Computed values

crystal	space group	system	theory	remark	result	measured
trigonal GaAlNAs	P3m1, trigonal	-	WC	-	D(E) averaged from about 0.4 eV below to about 0.4 eV above E_F 0.136 states/eV per atom	-
Ra	-	(110) film, about 11 Å thick, with Ba for the outermost Ra	rev-vdW-DF2	-	D(E) averaged from about 0.2 eV below to about 0.2 eV above E_F 1.188 states/eV per atom	-
TaAl3	Cmmm	W substituting for Ta, 1 in 9	r²SCAN	-	lattice parameter along the a axis 5.446 Å; b-axis length 8.308 Å; unit-cell parameter c 2.837 Å; mean distance between the dopant and its 12 nearest neighbours 2.811 Å; atomic volume change ΔΩ/Ω_0 -0.678 %	-
R8 Si	R-3, rhombohedral	(11-20) surface, 16.5 Å film, hydrogen-capped	PBE	-	calculated smallest valence-to-conduction band gap at the same k-point 0.390 eV	bulk Si (diamond, Fd-3m): smallest direct gap 3.4 eV (approximate)
Al2Ga2PAs2Sb	Cm	-	MACE-MPA-0 (machine-learned potential)	-	atomic volume 24 Å^3/atom	-
rhombohedral Pt2Bi3Sb	R-3, rhombohedral	(0001) surface, 11.9 Å film	PBE	-	D(E) averaged from about 0.2 eV below to about 0.2 eV above E_F 0.599 states/eV per atom	-
orthorhombic TiNbO4	Cmmm, orthorhombic	-	PBE	doubtful: it includes the strain energy of another functional's geometry	enthalpy of formation -2.7 eV/atom	-
B19 MgCd	-	mercury dopant on a cadmium site (Hg_Cd), 1 in 16	PBE	-	mean distance between the dopant and its 12 nearest neighbours 3.128 Å; atomic volume change ΔΩ/Ω_0 -0.049 %	-
2H-MoS2	-	neutral sulfur vacancy (V_S), 24-atom cell, S-rich	SevenNet-l3i5 (machine-learned potential)	doubtful: it includes the strain energy of another functional's geometry	defect formation energy 2.6 eV	-
alpha′-CoFe	-	-	r²SCAN	-	net spin moment 2.4 μB/atom	saturation moment per atom 2.35 μB (CsCl type (B2), atomically ordered)
tetragonal Pt6GaSn	P4/mmm, tetragonal	-	PET-OMat-S (machine-learned potential)	-	atomic volume 16 Å^3/atom	-
TiPt3Si4	Pm	Ga substituting for Si (site 1 of 4), 1 in 16	r²SCAN	-	D(E) averaged from about 0.4 eV below to about 0.4 eV above E_F 0.430 states/eV per atom	-
monoclinic ZnCd2SSe2	Cm, monoclinic	neutral sulfur interstitial (S_i), 30-atom cell, from the pure elements	PET-OMat-S (machine-learned potential)	-	defect formation energy 1.1 eV	-
monoclinic Pt4GeSi	C2/m, monoclinic	(100) surface, 10.0 Å film	PBE	-	work function φ 4.8 eV	-
VS2	P-3m1	sheet, 1 layer	LDA (VWN)	-	D(E) averaged from about 0.2 eV below to about 0.2 eV above E_F 0.783 states/eV per atom	-
orthorhombic GaPO4	C2221, orthorhombic	-	PBEsol	-	VRH shear modulus G 23.67 GPa; Hill Young's modulus E_H 48.57 GPa; Hill-averaged Poisson ratio 0.026; longitudinal sound velocity v_l (polycrystalline) 3.902 km/s; polycrystalline transverse sound velocity 2.722 km/s; Debye temperature Θ_D from the average sound velocity 363.0 K	-